Calculations on the Au_Si-Li_i associate in c-Si (charge +1, spin 3/2, about C3v symmetry, nucleus: Si with 3 Si at 2.34 Å and 1 Au at 2.42 Å, 2.42 Å from the atom with the most spin) with DFT-HSE06 (remark: the ground state is unsure) yield a net spin on the atom (in its Voronoi cell) of 0.276 electrons, a net s spin on the atom (in its PAW sphere) of 0.006 electrons, a net p spin on the atom (in its PAW sphere) of 0.104 electrons and a net d spin on the atom (in its PAW sphere) of 0.008 electrons.
Calculations on a surface Al atom (bonded to 8 Al, and to O of the adsorbate; 0.1 Å above the adsorbate-free surface's top heavy atom; one of 2 alike) beside the adsorbed product of the step H2O → OH* + H* (H2O dissociates at a bond to H) on adsorbate-free Al(111) (adsorbed at a surface density of 0.91 × 10¹⁴ per cm²) with r2SCAN+rVV10 (remark: the product may have lower forms) yield a shortest bond length Al-Al of 2.72 Å, a longest bond length Al-Al of 2.91 Å and a bond length Al-O (to the adsorbate) of 1.88 Å.
Calculations on a surface Hf atom (bonded to 7 O and H; 3.7 Å below the adsorbate-free surface's top heavy atom) beside intact adsorbed AlHMe2 on OH-terminated amorphous HfO2 (6.7 OH nm⁻²) (adsorbed at a surface density of 0.84 × 10¹⁴ per cm²) with r2SCAN ΔSCF on r2SCAN+rVV10 geometries (remark: its lab check passed, but had no case like this; one small patch, and a learned potential made the glass; less sure for a transition metal in a compound) yield a core-level Hf 4f7/2 binding-energy shift (relative to the substrate's own line) of 0.33 eV, an initial-state part of the Hf 4f7/2 shift (relative to the substrate's own line) of 0.41 eV and a final-state (screening) part of the Hf 4f7/2 shift (relative to the substrate's own line) of -0.08 eV.
Calculations on the gas-phase reaction Ir(cod)Cp + HCOOH → Ir(HCOO)(cod) + CpH (cod: 1,5-cyclooctadiene) with transition-state theory with Eckart tunneling on ωB97M-V//ωB97X-D3(BJ) (remark: this method missed its lab check on rates; part of the path wasn't followed, so the barrier may be higher) yield a log10 of the reaction probability per collision (100 °C, high-pressure limit) of -21.0, a log10 of the reaction probability per collision (200 °C, high-pressure limit) of -17.9, a log10 of the reaction probability per collision (300 °C, high-pressure limit) of -15.9 and a log10 of the reaction probability per collision (400 °C, high-pressure limit) of -14.4.
Calculations on an H atom (of a hydroxyl; nearest O at 0.972 and 2.22 Å; its O has Zn at 1.93 Å (which has 4 O), In at 2.06 Å (5 O)) at interstitial H (charge -1; as a hydroxyl; nearest metals In at 2.5 Å, Zn at 2.7 Å, Zn at 2.7 Å, In at 3.6 Å and Ga at 3.6 Å) in amorphous InGaZnO4 of low density (4.75 g/cm³) with DFT-r2SCAN (remark: such values missed their lab check, which had only other elements; a learned potential made the glass; metals trap two of the electrons, and in HSE06 such forms are almost never as stable as charge +1) yield a quadrupole coupling C_Q of ²H of 0.275 MHz and a field-gradient asymmetry η of 0.05.
Calculations on an ordered monolayer of the thiol C11H22S (R-SH → RS* + ½ H2, R = undec-10-enyl) on bare Co(0001) substrate (grafting density 5.44 molecules/nm², 2 per simulation cell) with optB88-vdW on rev-vdW-DF2 geometries (remark: not checked against measurements) yield a reaction energy per molecule (from the uncoated surface and the gas, negative if favourable) of -2.82 eV.
With DFT-HSE06, we obtain for the N_O-V_O associate in corundum (Al2O3) (overall spin moment 0 μB when the defect charge is +3, 1 μB when it is +2, metastable arrangement when it is +3) a mass-weighted displacement ΔQ between the charge states (+3/+2) of 4.03 amu^½ Å and a largest displacement of an atom between the charge states (+3/+2) of 0.65 Å.
With ωB97M-V//ωB97X-D3(BJ), we obtain for the gas-phase ligand exchange RuHF4 + BH3 → RuH2F3 + BH2F (remark: not checked against measurements; a species has a lower, rearranged form; a species is a high-lying doublet, not what would really form) a reaction enthalpy at 298 K of -64.1 kJ/mol, a Gibbs energy of reaction at 100 °C and 1 bar of -72.7 kJ/mol, a Gibbs energy of reaction at 200 °C and 1 bar of -74.8 kJ/mol, a Gibbs energy of reaction at 300 °C and 1 bar of -76.7 kJ/mol and a Gibbs energy of reaction at 400 °C and 1 bar of -78.5 kJ/mol.
Calculations on a Zn atom (bonded to 5 O; 3.22 Å from the defect) at an O vacancy (charge 0; the missing O was bonded to 2 In and 2 Zn; nearest metals In at 1.7 Å, Zn at 2.1 Å, Zn at 2.4 Å, In at 2.6 Å and Zn at 3.2 Å) in amorphous In-Zn oxide (In:Zn = 1:2) with LAK on r2SCAN geometries (remark: such values missed their lab check; a learned potential made the glass; it may ionize in a larger cell) yield a quadrupole coupling C_Q of ⁶⁷Zn of 30.3 MHz.
With optB86b-vdW on r2SCAN geometries, we obtain for diffusion of interstitial Be in hexagonal C1 Mo1 (space group P-6m2) (remark: not checked against measurements) a migration barrier (within the (001) plane) of 4.39 eV, a upper bound on the migration barrier (in all three dimensions) of 5.91 eV and a solution energy at the highest saddle (against bulk Be) of 4.81 eV.
Calculations on a C atom (bonded to 3 H and N; one of 2 alike) of intact adsorbed SiH3(NMe2) on adsorbate-free Mo(110) (adsorbed at a surface density of 0.89 × 10¹⁴ per cm²) with PBEsol ΔSCF on r2SCAN+rVV10 geometries (remark: its lab check passed, but had no case like this; at best metastable, as a reacted form is lower) yield a core-level C 1s binding energy (from the Fermi level, calibrated to one measured line) of 285.42 eV.
Calculations on NH3-promoted Si–O hydrolysis in water of Si(CH3)(OH)2-OSi(OH)3 (a cluster model of low-k organosilicate glass) (associative attack at 1 molar etchant, with 3 more water molecules included explicitly) with LC-ωPBE-D3(BJ)/SMD//B3LYP-D4 (remark: this method missed its lab check; the change with temperature is unreliable) yield a log10 of the Eyring rate per bond in s⁻¹ (80 °C, 1 mol/L of etchant) of 0.1.